First-principles data

crystal & space group & case & theory & remark & hole mass (harmonic mean over directions) [m_e] \\
\hline
CO2-III & Cmce & at 6 GPa & PBEsol+D3 & - & 1.984 \\
BaSr2Mg3O6 & C2 & +4.5% shear strain between [100] and [010] & vdW-DF2 & - & 2.946 \\
C6H6Ga2F2O4 & P-1 & - & r²SCAN+D4 & doubtful & 1.911 \\
O1-NiO2 & P-3m1 & uniaxially strained by +0.8% along [1-100] & HSE06+D3 & doubtful & 1.857 \\
Sn2CdO3 & Pmn21 & at the lattice parameters of Sn2MgO3 & r²SCAN+D3(BJ) & - & 0.369 \\
PbGe2Cl6 & C2/m & uniaxially strained by -2% along [100] & r²SCAN+rVV10 & - & 2.393 \\
BaBiCuTe3 & Cmcm & - & r2SCAN & doubtful & 0.742 \\
C10H10Br2N2 & P-1 & external pressure of 4 GPa & HISS & doubtful & 1.988 \\